* NaFeO2 (Pna21), (320) surface: DFT (r2SCAN) (remark: may be polar) surface energy 1.11 J/m²
* Y4RuCd (F-43m), (331) surface: DFT (r2SCAN) surface energy 1.14 J/m²
* tetragonal KMgSb(001) surface (P4/nmm, tetragonal): DFT (r2SCAN) surface energy 0.15 J/m²
* Y3Rh2Sb3 (Cmcm), (001) surface: DFT (r2SCAN) surface energy 0.80 J/m²
* trigonal barium iodate (Ba(IO3)2) (P-3, trigonal), (01-12) face: DFT (r2SCAN) (remark: perhaps lowered by a distortion) surface energy 0.26 J/m²
* Cr2Al (P-3m1), (10-11) surface: r2SCAN+rVV10 surface energy 2.22 J/m²
* NO2 (P-1), (01-1) surface: r2SCAN+rVV10 surface energy 0.19 J/m²
* PaOs3B (P-6m2), (10-12) surface: DFT (r2SCAN) surface energy 2.10 J/m²
* cubic NbVMn4(210) surface (F-43m, cubic): DFT (r2SCAN) surface energy 2.13 J/m²
* trigonal TeS(01-11) surface (P3121, trigonal): r2SCAN+D4 surface energy 0.22 J/m²
* tetragonal CdSnSb2(213) surface (I-42d, tetragonal): r2SCAN+rVV10 surface energy 0.61 J/m²
* cubic Cu2Mn3Se4(100) surface (P-43m, cubic): DFT (r2SCAN) surface energy 0.43 J/m²
* tetragonal LaTh3Co8(111) surface (P-4m2, tetragonal): DFT (r2SCAN) surface energy 1.48 J/m²
* orthorhombic MnFeCo2Al4(101) surface (Imm2, orthorhombic): DFT (r2SCAN) surface energy 2.05 J/m²
* tetragonal LiPt2Al(100) surface (P4/mmm, tetragonal): DFT (r2SCAN) surface energy 1.82 J/m²
* LiCa6Ni5N6 (P2/m), (110) surface: DFT-PBEsol surface energy 1.43 J/m²
* cubic VMn3Co8Si4(110) surface (Pm-3m, cubic): DFT (r2SCAN) surface energy 2.45 J/m²
* defect stannite zinc gallium selenide(101) surface: r2SCAN+rVV10 surface energy 0.65 J/m²
* trigonal La2Tc3O9(01-12) surface (P-3c1, trigonal): DFT (r2SCAN) surface energy 1.33 J/m²
* orthorhombic RbLi(NO3)2(012) surface (P212121, orthorhombic): DFT (r2SCAN) surface energy 0.20 J/m²
* tetragonal TlZr2O2(105) surface (I4/mmm, tetragonal): DFT (r2SCAN) surface energy 1.16 J/m²
* cubic Cu3Ga3Al2P2Se6(211) surface (I-43m, cubic): r2SCAN+rVV10 (remark: may be polar) surface energy 0.92 J/m²
* orthorhombic lithium superoxide (LiO2) (Cccm, orthorhombic), (010) face: DFT (r2SCAN) (remark: perhaps lowered by a distortion) surface energy 0.36 J/m²
* Be2Al4GeSiN8 (P1), (1-10) surface: DFT (r2SCAN) (remark: may be polar) surface energy 2.33 J/m²
* orthorhombic NbMoO4(100) surface (Pca21, orthorhombic): r2SCAN+U surface energy 1.35 J/m²
* orthorhombic MnFe6In3GaTiO18(100) surface (Pnn2, orthorhombic): r2SCAN+U surface energy 1.17 J/m²
* hexagonal HoPtAu(10-11) surface (P-62m, hexagonal): DFT (r2SCAN) surface energy 1.25 J/m²
* monoclinic SrMnRuO5(10-1) surface (C2, monoclinic): DFT (r2SCAN) surface energy 0.60 J/m²
* cubic Cs2KScF6(111) surface (Fm-3m, cubic): DFT (r2SCAN) surface energy 0.37 J/m²
* rhombohedral V12Cu3Ga4AlN4(3-2-12) surface (R3, rhombohedral): DFT (r2SCAN) surface energy 2.56 J/m²
* Na3BiO4 (P2/c), (010) surface: DFT (r2SCAN) surface energy 0.69 J/m²
* rhombohedral manganese(II) orthosilicate (Mn2SiO4) (R-3, rhombohedral), (21-31) face: DFT (r2SCAN) surface energy 0.96 J/m²